DFT results

formula, symmetry, system, functional, remark, result
Mo3Al intermetallic, Pm-3n, "vacancy-mediated migration of vanadium, Mo sublattice, paired with V_Mo, rich limits at the elemental references or the onset of spontaneous vacancy formation, other compounds not considered", DFT (r2SCAN), this method missed its lab check; an upper bound; diffusion in real samples may be far faster, "Ea for diffusion, equilibrium cv, Mo-rich 6.68 eV; Ea for diffusion, equilibrium cv, Al-rich 6.33 eV"
ditantalum nitride (Ta2N), P-31m, "vacancy-mediated migration of Zr, Ta sublattice, paired with V_Ta, rich limits at the elemental references or the onset of spontaneous vacancy formation, other compounds not considered", PBEsol on r²SCAN geometries, the same calculation in r2SCAN missed its lab check; diffusion in real samples may be far faster, "Ea for diffusion, equilibrium cv, Ta-rich 6.40 eV; Ea for diffusion, equilibrium cv, N-rich 4.81 eV"